DFT results

| compound | case | theory | remark | absolute difference in E$_{vac}$ between the top and bottom surfaces [eV] |
|---|---|---|---|---|
| substrate-free HfO$_{2}$ film 5 cation layers thick, cut parallel to the (101) plane of the tetragonal P42/nmc crystal | indexed on a 3.6 × 3.6 × 5.2 Å cell, with 5 H2O taken up on each face per 45 Å² cell | r2SCAN on r2SCAN+rVV10 geometries | not checked against measurements; it may have no barrier to the lower form; some molecules are loosely bound and turn easily; sensitive to the arrangement of H; only metastable | 0.00 |
| polar o-phase (Pca21) ZrO$_{2}$ (010) film with 6 layers of metal ions and vacuum on both sides | polar axis c, with 1 × (O replaced by NH) on each face per 27 Å² cell | r2SCAN on r2SCAN+rVV10 geometries | not checked against measurements; sensitive to the arrangement of H | 0.00 |
| a free-standing (110) film of 6 cation layers cut from tetragonal (P42/nmc) Hf0.5Zr0.5O2 | indexed on a 3.6 × 3.6 × 5.2 Å cell, Hf and Zr in alternate planes, with 3 H2O taken up on each face per 26 Å² cell | r2SCAN on r2SCAN+rVV10 geometries | not checked against measurements; some molecules are loosely bound and turn easily; sensitive to the arrangement of H | 0.32 |